Compound  Functional  Remark  Shortest bond from adsorbate Ti to surface Si [Å]  Shortest bond from adsorbate Ti to surface Ti [Å]  Shortest bond from adsorbate Cl to surface Ti [Å]  Longest Ti-Cl bond length within the adsorbate [Å]
TiCl2(ads) on Si-terminated TiSi2(111), C54 phase  rev-vdW-DF2  some starts fell apart, so it may be short-lived  2.64  2.77  2.72  2.38